Simulation summary

We ran scalar-relativistic Hartree-Fock on an isolated pair of neutral C and Tl atoms (lowest electronic state found, relative to the separate atoms) (remark: not checked against measurements) and found that its interatomic potential energy U(r) at r = 0.2 Å is 7676.6 eV, its interatomic potential energy U(r) at r = 0.25 Å is 4770.1 eV, its interatomic potential energy U(r) at r = 0.3 Å is 3131.2 eV, its interatomic potential energy U(r) at r = 0.35 Å is 2118.4 eV, its interatomic potential energy U(r) at r = 0.4 Å is 1483.3 eV and its interatomic potential energy U(r) at r = 0.45 Å is 1072.6 eV.